We ran GGA-PBE on the point defect Ga_Si in Si₄Ge₃C (space group P-43m, #215) (1 of 16 replaced) (remark: doubtful) and found that its density of states N(E) averaged over approximately E_F ± 0.4 eV is 0.169 states/eV per atom.

We ran GGA-PBEsol on the point defect Cr_Ni in NiCo₂S₄ (space group I4₁/amd, #141) (1 of 4 replaced) and found that its density of states N(E) averaged over approximately E_F ± 0.4 eV is 0.525 states/eV per atom, its spin polarisation near the Fermi level is 9.87 %, its net spin magnetic moment per cell is 2.195 Bohr magnetons and its largest single-site spin moment (m_max) is 2.018 Bohr magnetons.

We ran PBE+D3(BJ) on the point defect Se_S⁰ in HfTiS₂Se₂ (space group P-3m1, #164) (simulation box of 24 atoms) (remark: doubtful) and found that its density of states N(E) averaged over approximately E_F ± 0.4 eV is 0.245 states/eV per atom.

When the point defect Au_Ag (site 2 of 5) in Ag₅CuSn₂ (space group Pm, #6) (ε_biaxial = +0.8%, strain plane (001) in the ordered-cell basis, Au doping level 20%) is calculated with GGA-PBEsol, the density of states N(E) averaged over approximately E_F ± 0.4 eV is 0.275 states/eV per atom.

We ran r²SCAN on the point defect Al_Si (next to 2 Si, 4 Ti and 2 Zr) in ZrTi₃Si₈ (space group Amm2, #38) (1 of 24 replaced) and found that its density of states N(E) averaged over approximately E_F ± 0.4 eV is 0.257 states/eV per atom.

We ran GGA-PBEsol on P substituting for C in Tl2VCS (space group P-6m2) (1 in 7) and found that its density of states N(E) averaged over approximately E_F ± 0.4 eV is 0.492 states/eV per atom, its spin polarisation near the Fermi level is 47.47 %, its net spin magnetic moment per cell is 7.061 Bohr magnetons and its largest single-site spin moment (m_max) is 0.896 Bohr magnetons.

When the point defect V_Al⁰ (next to 6 Al and 6 Co) in Co₂Al₅ (space group P6₃/mmc, #194) (simulation box of 28 atoms) is calculated with GGA-PBEsol, the density of states N(E) averaged over approximately E_F ± 0.4 eV is 0.432 states/eV per atom.

We ran RPBE on V₂NbBC₂ (space group P3m1, #156) and found that its density of states N(E) averaged over approximately E_F ± 0.4 eV is 0.521 states/eV per atom and its energy relative to the composition-weighted average of V₂NbC₃ and V₂NbB₃ in their P-3m1 forms is 17.67 meV atom⁻¹.

When the point defect Au_Co in CoNi (space group P-6m2, #187) (1 of 18 replaced) is calculated with GGA-PBEsol, the density of states N(E) averaged over approximately E_F ± 0.4 eV is 1.145 states/eV per atom, the spin polarisation near the Fermi level is -70.03 %, the net spin magnetic moment per cell is 39.81 Bohr magnetons and the largest single-site spin moment (m_max) is 1.666 Bohr magnetons.

When CoPt₂NiAl₄ (space group Amm2, #38) (biaxially strained by +1.5% in the ordered crystal's own (001) plane) is calculated with GGA-PBE, the density of states N(E) averaged over approximately E_F ± 0.4 eV is 0.492 states/eV per atom.

When the point defect S_N (site 3 of 8) in Zr₃Ti₄NbN₈ (space group Pm, #6) (doped with 12.5% sulfur) is calculated with GGA-PBE, the density of states N(E) averaged over approximately E_F ± 0.4 eV is 0.375 states/eV per atom.

We ran optB88-vdW on MoTaS₄ (space group P-6m2, #187) and found that its density of states N(E) averaged over approximately E_F ± 0.4 eV is 0.339 states/eV per atom.

We ran PBE+D3(BJ) on W₃HfS₈ (space group P-6m2, #187) and found that its density of states N(E) averaged over approximately E_F ± 0.4 eV is 0.108 states/eV per atom.

We ran GGA-PBE on the point defect Cd_Al in Li₃Al₂ (space group R-3m, #166) (+1% (0001) biaxial strain ({111} of the parent cubic lattice), 1 out of 14 replaced) and found that its density of states N(E) averaged over approximately E_F ± 0.4 eV is 0.211 states/eV per atom.

When In₂NP (space group R3m, #160) is calculated with GGA-PBEsol (remark: doubtful), the density of states N(E) averaged over approximately E_F ± 0.4 eV is 0.110 states/eV per atom.

We ran PBE+D3(BJ) on Nb₂S₃Te (space group Pmn2₁, #31) and found that its density of states N(E) averaged over approximately E_F ± 0.4 eV is 0.660 states/eV per atom.

When Pt₄S₃Se₃Te₂ (space group Pm, #6) is calculated with GGA-PBE, the density of states N(E) averaged over approximately E_F ± 0.4 eV is 0.210 states/eV per atom.

When FeCoSi (space group P-3m1) (under -1.2% of biaxial strain in the (0001) plane (on the ordered crystal's own axes)) is calculated with GGA-PBE, the density of states N(E) averaged over approximately E_F ± 0.4 eV is 0.651 states/eV per atom, the spin polarisation near the Fermi level is -14.05 % and the largest single-site spin moment (m_max) is 2.672 Bohr magnetons.

When Au substituting for Zn in Cu4Zn (space group I4/m) (25% Au) is calculated with AM05, the density of states N(E) averaged over approximately E_F ± 0.4 eV is 0.296 states/eV per atom.

We ran SCAN on the point defect N_O (4-fold site) in post-perovskite CaRhO₃ (doped with 5.56% nitrogen) (remark: doubtful: the run may have ended in a false, metastable or unconverged electronic or spin state) and found that its density of states N(E) averaged over approximately E_F ± 0.4 eV is 0.506 states/eV per atom, its net spin magnetic moment per cell is 0.028 Bohr magnetons and its largest single-site spin moment (m_max) is 0.010 Bohr magnetons.

We ran PBE+D3(BJ) on the point defect Al_Sn in alpha-SnO (space group P4/nmm, #129) (1 of 16 replaced) and found that its density of states N(E) averaged over approximately E_F ± 0.4 eV is 0.088 states/eV per atom.

When TaW2MoSe8 (space group Pmm2) is calculated with GGA-PBE (remark: doubtful), the density of states N(E) averaged over approximately E_F ± 0.4 eV is 0.256 states/eV per atom.

When Ge₂Sn₃Si₃ (space group R3m, #160) is calculated with SCAN, the density of states N(E) averaged over approximately E_F ± 0.4 eV is 0.052 states/eV per atom.

We ran optB88-vdW on PdCoNi (space group P3m1, #156) and found that its density of states N(E) averaged over approximately E_F ± 0.4 eV is 1.227 states/eV per atom, its spin polarisation near the Fermi level is -64.73 % and its largest single-site spin moment (m_max) is 1.774 Bohr magnetons.

We ran GGA-PBE on CoCuTe₄ (space group P2₁/c, #14) and found that its density of states N(E) averaged over approximately E_F ± 0.4 eV is 0.413 states/eV per atom.

We ran r²SCAN on Te substituting for Se in PdSe2 (space group Pa-3) (1 in 16) and found that its density of states N(E) averaged over approximately E_F ± 0.4 eV is 0.549 states/eV per atom.

We ran GGA-PBEsol on the point defect Ge_Al (11-fold site) in Ti₂NbAl₃ (space group P-3m1, #164) (1 of 18 replaced) and found that its density of states N(E) averaged over approximately E_F ± 0.4 eV is 0.669 states/eV per atom.

We ran DFT-LDA on Ta₂Nb₂AsP₃ (space group C2, #5) and found that its density of states N(E) averaged over approximately E_F ± 0.4 eV is 0.222 states/eV per atom.

We ran GGA-PBE on the point defect Cd_Cu in CaCuP (space group P6₃/mmc, #194) (doped with 25% cadmium) and found that its density of states N(E) averaged over approximately E_F ± 0.4 eV is 0.248 states/eV per atom.

When NbSiC₂ (space group P3m1, #156) is calculated with GGA-PBE (remark: doubtful: the average over energy may be far from the value at the Fermi level itself, and can even change the other way), the density of states N(E) averaged over approximately E_F ± 0.4 eV is 0.245 states/eV per atom.

When the point defect Cu_Au in Au (1 of 27 replaced) is calculated with DFT-LDA (remark: doubtful), the density of states N(E) averaged over approximately E_F ± 0.4 eV is 0.336 states/eV per atom.

We ran r²SCAN on HfZr2N3 (space group Immm) and found that its density of states N(E) averaged over approximately E_F ± 0.4 eV is 0.309 states/eV per atom.